Compound	Symmetry	Case	Method	Result	expt.
Pb2Se3	P-3m1	-	optB86b-vdW	calculated density 7.75 g/cm3; energy relative to competing phases 175 meV/atom; DOS(E_F) 0.43 per eV per atom	-
Nb₃Mo₃AlSn	R3, No. 146	-	r2SCAN+rVV10	magnetic moment per atom 0.00 μB per atom	-
Ni₃ZnB₂	C2/m, No. 12	(11-3) facet, no spin	r²SCAN	electron work function 5.08 eV	-
defect chalcopyrite HgIn₂Te₄	I-4, No. 82	-	r²SCAN	calculated density 6.15 g/cm3; energy relative to competing phases -16 meV/atom; cohesive energy (E_coh) 2.46 eV/atom	density 6.3 g/cm³ (defect chalcopyrite, structure assignment uncertain)
TiNb2C2	R-3m	(0001) surface	GGA-PBEsol	E_surf 2.67 J/m2	-
HgSb₂	P-3m1, No. 164	-	the Boltzmann equation for a metal (r2SCAN, scaled by Ziman's formula, with PBEsol's spin-orbit correction)	ρ_ph(77 K) from Ziman's formula (r2SCAN, with any SOC correction) 8.81 μΩ·cm	-
Ba₂Fe₂O₅	P4/mmm, No. 123	-	r2SCAN+U	average volume per atom 14.3 Å³ per atom	-
inverse spinel NiFe₂O₄	Imma, No. 74	gap: HSE06, wavelength: 589, thickness: 50	r2SCAN+U with independent particles and HSE06's gap	spread of the absorption onset energy E_onset between polarisations 0.06 eV; α(589 nm) 0.00 per μm; theoretical maximum solar cell efficiency for a film 50 nm thick 1.3 %; high-frequency dielectric constant ε_∞ in the independent-particle approximation 5.10; V_d 11.9	NiFe2O4 (spinel, Fd-3m): electronic permittivity 7 (at 5000 nm, real part at about 5 um, above lattice modes, infrared optical constants)